DFT results

Compound & Space group & System & Theory & Remark & Result \\
\hline
Bi3Sb2Te2 & C2/m & (100) surface, 21.6 Å film & MVS & - & calculated band gap 0.0 eV \\
WNb$_{3}$Se$_{8}$ & - & neutral missing Nb atom (site 1 of 3) in a sheet, 36-atom cell, μ$_{i}$ = μ$_{i}$(pure element) & HSE06 & doubtful: it includes the strain energy of another functional's geometry & ΔE$_{f}$ 5.8 eV \\
Sc2Ir6B & Fm-3m & (111) surface, 9.2 Å film & r2SCAN+SOC & - & surface energy σ 2.6 J/m2 \\
GaAg$_{3}$Ba$_{4}$ & Pmm2 & neutral missing Ba atom (next to 3 Ag and 4 Ga), 32-atom cell, μ$_{i}$ = μ$_{i}$(pure element) & r2SCAN & - & ΔE$_{f}$ 1.8 eV \\
In2Al2P3As & P3m1 & (11-20) surface, 10.1 Å film & sX-LDA & - & calculated band gap 1.9 eV \\
HgCu$_{2}$SiS$_{4}$ & Pmn2$_{1}$ & - & HSE06 & - & calculated widest gap in the density of states around E$_{F}$ 1.689 eV; calculated electronic gap between occupied and empty levels 1.689 eV \\
FeN$_{2}$ & Pnnm & - & LDA & - & V/N 7 A^3/atom \\
Li2Ba2ZrS5 & C2/m & Zn substituting for Li, 1 in 6 & vdW-DF3-opt1 & - & ΔE$_{sub}$ 1.2 eV \\
Hf4Cr2CN5 & P-3m1 & neutral C interstitial, 48-atom cell, from the pure elements & LDA & doubtful: it includes the strain energy of another functional's geometry & ΔE$_{f}$ 1.9 eV \\
MnLi$_{2}$I$_{5}$ & Cm & neutral missing I atom (site 1 of 4), 32-atom cell, μ$_{i}$ = μ$_{i}$(pure element) & r2SCAN & - & ΔE$_{f}$ 0.7 eV \\
AlIn$_{2}$Sb$_{3}$ & Pmmn & neutral Al self-interstitial, 24-atom cell, μ$_{i}$ = μ$_{i}$(pure element) & LDA & - & ΔE$_{f}$ 0.7 eV \\
FeCo2PtNi4 & P4mm & neutral Pt-on-Co antisite, 32-atom cell, from the pure elements & PET-OMat-S (machine-learned potential) & - & ΔE$_{f}$ -0.1 eV \\
TaBi$_{3}$O$_{7}$ & C222$_{1}$ & Ti substitutional on Ta, 1 out of 4 & HSE06 & doubtful: it includes the strain energy of another functional's geometry & ΔE$_{sub}$ 1.9 eV \\
ordered In$_{0.5}$Al$_{0.5}$P & Aem2 & Pb substitutional on In (site 1 of 2), 1 out of 8 & PBEsol & - & ΔE$_{sub}$ 1.5 eV \\
GaMnGe & P4/nmm & Sn substitutional on Ge, 1 out of 8 & PBEsol & - & DOS within ~0.4 eV of E$_{F}$ 0.583 states/eV per atom; degree of spin polarisation around E$_{F}$ -37.06 %; total spin magnetic moment of the cell 13.67 μ_B; maximum site-projected spin moment 1.841 μ_B \\
CuLi$_{5}$O$_{4}$ & C2/m & Ag substitutional on Cu, 1 out of 7 & PBE0 & - & calculated widest gap in the density of states around E$_{F}$ 3.519 eV; calculated electronic gap between occupied and empty levels 3.519 eV \\